Computed values

Cl-terminated Ge(001)-(2×1) except at the reaction site, reaction Si3H8(g) → Si2H5* + SiH3* (dissociative adsorption) at the two atoms of one dimer (bare Ge and bare Ge), slab model with a 2.56 nm² lateral cell; HSE06-D3(BJ)//r²SCAN+rVV10 with a ωB97M-V cluster correction (remark: not checked against measurements); adsorption energy prior to reaction, negative for binding: -0.99 eV
amorphous SiO2 with a surface OH concentration of 4.1 × 10¹⁴ cm⁻², etch step (*O)2SiF2 + HF(g) → (*O)SiF3 + *OH (HF breaking the Si-O back bond, with a neighbouring group of the surface as the proton's relay; once the site has reacted with 1 HF), initial bond lengths at one Si site: Si–F 1.57 and 1.58 Å, Si–O 1.59 and 1.61 Å, cell area 1.45 nm²; ωB97M-V//r²SCAN+rVV10 (remark: not checked against measurements; one patch of a glass that a learned potential made; one site of one small amorphous model; the surface is metastable, as it has a lower form); pre-reaction adsorption energy, negative for a bound state: -0.60 eV; product energy with respect to the separated reactants: -0.42 eV; lowest reaction energy found among the sites, separated reactants to product: -0.62 eV
Si0.5Ge0.5(100)(2×1) with two Cl per dimer (one on each atom), etch step (*Ge)(*Si)GeCl2 + Cl2(g) → (*Si)GeCl3 + *GeCl (Cl2 breaking the Ge-Ge back bond; once the site has reacted with 1 Cl2), at the Ge that starts bonded to Cl at 2.18, Cl at 2.27, Si at 2.44 and Ge at 2.52 Å, whose 2.52 Å bond breaks, 1.22 nm² cell; RPBE//r²SCAN+rVV10 (remark: not checked against measurements; includes the strain of a crowded layer; one random arrangement of the alloy); pre-reaction adsorption energy (negative = favorable): 0.48 eV; energy of reaction (infinitely separated reactants to product): -0.56 eV
bare 4H-SiC(11-20), etch step CH3F(g) → CH3 (on 1 Si) + F (on 1 Si) (CH3F breaking its C-F bond), periodic surface cell, 1.07 nm² in area; r²SCAN+rVV10 (remark: not checked against measurements); pre-reaction adsorption energy, negative for a bound state: -0.81 eV
Si(001)-(2×1):H with non-rebonded SB steps, reaction AsH3(g) + H* → AsH2* + H2(g) (exchange with a surface group; the two bonds swap partners) at a surface Si atom at a step's edge, slab model with a 4.73 nm² lateral cell; r²SCAN+rVV10 (remark: not checked against measurements); adsorption energy prior to reaction, negative for binding: -0.21 eV; reaction energy from separated reactants to separated products: -0.30 eV; pre-desorption reaction energy, from separated reactants to adsorbed products: -0.32 eV; desorption energy of the gaseous product: 0.02 eV
β-Si3N4 (0001) slab with 6.0 surface NH2 and 6.0 surface NH per square nanometer, etch step (*N)2(*NH)SiF + H(g) → (*N)2SiF• + *NH2 (H• breaking the Si-N back bond (to *NH), from the N side), periodic surface cell, 1.50 nm² in area; HSE06-D3(BJ)//r²SCAN+rVV10 (remark: not checked against measurements); pre-reaction adsorption energy, negative for a bound state: -0.03 eV
hydroxylated (-111)-oriented monoclinic HfO2 bearing 2.3 terminal hydroxyls and 2.3 bridging hydroxyls (OH) per nm², etch step *Hf + *OH + HBr(g) → *Hf-Br + H2O(g) (HBr turning OH into H2O), periodic surface cell, 1.31 nm² in area; r²SCAN+rVV10 (remark: not checked against measurements); pre-reaction adsorption energy, negative for a bound state: -0.62 eV; reaction energy from the separated reactants to the separated products: -0.50 eV; energy of the adsorbed product state with respect to the separated reactants: -1.74 eV; product desorption energy: 1.25 eV
H-terminated AlN(0001)-(2×2) with N adatoms, reaction Ga(CH3)3(g) + H* → Ga(CH3)2* + CH4(g) (exchange with a surface group; the molecule's C atom bonds to the surface group's H atom, and the rest of the molecule stays on the surface) at a surface N adatom, slab model with a 1.00 nm² lateral cell; RPBE//r²SCAN+rVV10 (remark: not checked against measurements); adsorption energy prior to reaction, negative for binding: -0.04 eV; reaction energy from separated reactants to separated products: -0.53 eV; pre-desorption reaction energy, from separated reactants to adsorbed products: -0.40 eV; desorption energy of the gaseous product: -0.12 eV